Calculated properties

crystal  space group  theory  mean interband ε2 from 800 to 2500 nm
Au4Pd2Y  I4/mmm, no. 139  DFT-r2SCAN  47
Sc4Sb2O  I4/mmm, no. 139  DFT-r2SCAN  26
YLaSb  I4/mmm, no. 139  r2SCAN+rVV10  19
Al9Ru2Y3  Immm, no. 71  DFT-r2SCAN  33
Rh9Ti3Y3Si2  P-62m, no. 189  DFT-r2SCAN  37
Sn2AlNb5  I4/mcm, no. 140  DFT-r2SCAN  41
FeCrB  Ima2, no. 46  DFT-r2SCAN  47
Zn3Pt12W  P4/mmm, no. 123  DFT-r2SCAN  50
ordered Hf0.5Ti1.5Al  P-3m1, no. 164  DFT-r2SCAN  25
YbCuSb  P63/mmc  DFT-r2SCAN  12
PtMg2Si  P6_3/mmc, no. 194  DFT-r2SCAN  8.4
GaTi3C  Cmcm, no. 63  DFT-r2SCAN  18
ZnRh3Ni4  I4/mmm, no. 139  DFT-r2SCAN  76
LaRu2Al10  Cmcm  DFT-r2SCAN  30
AgCaSrGe  F-43m, no. 216  DFT-r2SCAN  16
InNiSc3  P6_3/mmc, no. 194  DFT-r2SCAN  32